Computed values

Crystal, Space group, Case, Theory, Absolute Seebeck coefficient S(T = 900 K) at doping level N = 1e+18 cm⁻³ [μV K⁻¹], Absolute Seebeck coefficient S(T = 900 K) at doping level N = 1e+19 cm⁻³ [μV K⁻¹], Absolute Seebeck coefficient S(T = 900 K) at doping level N = 1e+20 cm⁻³ [μV K⁻¹], Absolute Seebeck coefficient S(T = 900 K) at doping level N = 1e+21 cm⁻³ [μV K⁻¹]
BaCaMgSbP, "Cmc21, No. 36", CB electrons, HSE06 + SOC, -545, -350, -169, -59